Computed values

| crystal | system | functional | remark | ⁶⁹Ga quadrupolar coupling constant C_Q [MHz] | integrated spin magnetization in the atom's Voronoi volume [electrons] |
|---|---|---|---|---|---|
| gallium nitride (GaN) | tin–vacancy complex (Sn_Ga–V_Ga), charge 0, spin 1, about Cs symmetry, nucleus: Ga with 4 N at 1.93 to 1.95 Å, 1.93 Å from the atom with the most spin, mean of 2 alike | DD-PBE0 on HSE06 geometries | - | 11.0 | -0.004 |
| monoclinic Ga2O3 | titanium–oxygen complex (Ti_Ga–O_i), charge 0, spin 1/2, on the Ga site with 6 O at a mean 2.00 Å, about C1 symmetry, nucleus: Ga with 5 O at 1.85 to 2.01 Å, 2.01 Å from the atom with the most spin | PBEsol on HSE06 geometries | this charge is never the stable one | 20.7 | -0.006 |